Ga₇NP₂As₄ [No. 1], neutral Ga-site vacancy (site 3 of 7), 28-atom cell by PBEsol+D3(BJ) => calculated occupied-unoccupied gap 0.000 eV
monoclinic LaVO₄, Gd dopant on a vanadium site, 1 in 4 by HSE06 => calculated occupied-unoccupied gap 2.045 eV, total spin moment per cell 5 Bohr magnetons, maximum site-projected spin moment 6.764 Bohr magnetons
Ga₇PAs₂Sb₄ [No. 44], neutral Sb-site vacancy (site 4 of 4), 28-atom cell by TPSS => calculated occupied-unoccupied gap 0.000 eV
SrRuCoO6 [P312], neutral F interstitial, 27-atom cell by r2SCAN (remark: doubtful) => calculated occupied-unoccupied gap 0.000 eV
TiS3 [P21/m], W substituting for Ti, 1 in 8 by LDA => calculated occupied-unoccupied gap 0.000 eV
KTlTe₅ [No. 8], Hg dopant on a Tl site, 1 in 4 by r2SCAN => calculated occupied-unoccupied gap 0.000 eV
NiSe2, neutral Ni-on-Se antisite in a sheet, 36-atom cell by LDA => calculated occupied-unoccupied gap 0.114 eV
WSe2, Sc substituting for W in a sheet, 14.3% Sc by HSEsol => calculated occupied-unoccupied gap 0.000 eV
CsGaSe2 [C2/c], Bi substituting for Se, 1 in 16 by SOGGA11 => calculated occupied-unoccupied gap 0.505 eV
MgTl2SnS4 [I-42m], Sb substituting for Sn, 1 in 4 by DD-PBE0 => calculated occupied-unoccupied gap 0.727 eV, total spin moment per cell 1 Bohr magnetons, maximum site-projected spin moment 0.155 Bohr magnetons
SiSn [No. 25], C dopant on a Sn site (site 4 of 6), 16.7% C by PBEsol+SOC => calculated occupied-unoccupied gap 0.000 eV
Si₄Ge₃Sn [No. 5], Pb dopant on a Sn site, 1 in 6 by LDA => calculated occupied-unoccupied gap 0.000 eV
Ti4AlN3 [P63/mmc] by HSE06 => calculated occupied-unoccupied gap 0.000 eV
KAcSeTe [R3m], Bi substituting for Se, 1 in 7 by DD-r2SCANH => calculated occupied-unoccupied gap 1.369 eV, total spin moment per cell 1 Bohr magnetons, maximum site-projected spin moment 0.355 Bohr magnetons
GaAl2N2P [P1], neutral P vacancy (next to 3 Al and 1 Ga), 24-atom cell by r2SCAN => calculated occupied-unoccupied gap 0.000 eV
LuH₂O₂Cl [No. 62], S dopant on a Cl site, 1 in 8 by DD-RSH-CAM => calculated occupied-unoccupied gap 3.503 eV, total spin moment per cell 1 Bohr magnetons, maximum site-projected spin moment 0.691 Bohr magnetons
ScGa₂Al₃N₆ [No. 156], neutral N-site vacancy (site 2 of 6), 36-atom cell by DD-r2SCANH => calculated occupied-unoccupied gap 1.655 eV, total spin moment per cell 1 Bohr magnetons, maximum site-projected spin moment 0.151 Bohr magnetons
Cd4HgZnSe6 [P3m1], In substituting for Cd (site 3 of 4), 1 in 16 by SOGGA => calculated occupied-unoccupied gap 0.000 eV
In₂NP [No. 156], S dopant on a N site (site 2 of 4), 1 in 12 by HSE06 => calculated occupied-unoccupied gap 0.000 eV
Pb₁₃SbSn₂S₁₆ [No. 1] by AM05 => calculated occupied-unoccupied gap 0.000 eV
HfSn₃S₇Se [No. 8], neutral Sn-site vacancy (next to 4 S and 2 Se), 24-atom cell by optB88-vdW => calculated occupied-unoccupied gap 0.027 eV
LiScI4 [C2/m], Te substituting for I (next to 1 Li and 2 Sc), 1 in 24 by HSE06+D3(BJ) => calculated occupied-unoccupied gap 1.266 eV, total spin moment per cell 1 Bohr magnetons, maximum site-projected spin moment 0.524 Bohr magnetons
Hf₂TiSSe₅ [No. 156], neutral S-site vacancy, 36-atom cell by HSE06+D3(BJ) (remark: doubtful: the k-points may have missed a band edge, or a crossing of bands) => calculated occupied-unoccupied gap 0.039 eV
Rb₂GeCl₄Br₂ [No. 139] by DD-r2SCANH => calculated occupied-unoccupied gap 4.181 eV